alpha-AgGaO2 (space group R-3m), temperature: 300, carriers: electrons, doping: 19 by r²SCAN → longitudinal (P-wave) modulus fed into AMSET 226 GPa
Hg2AsP3 (space group P2_1, no. 4), temperature: 600, bands: hse06, carriers: holes, doping: 19 by strained cells' stresses (r2SCAN+rVV10) → longitudinal (P-wave) modulus fed into AMSET 99 GPa
KInSiTe4 (space group I222, no. 23), temperature: 900, bands: hse06, carriers: electrons, doping: 19 by strained cells' stresses (r2SCAN) → longitudinal (P-wave) modulus fed into AMSET 23 GPa
stannite-type Ag2ZnSnS4 by strained cells' stresses (r2SCAN) → longitudinal (P-wave) modulus fed into AMSET 86 GPa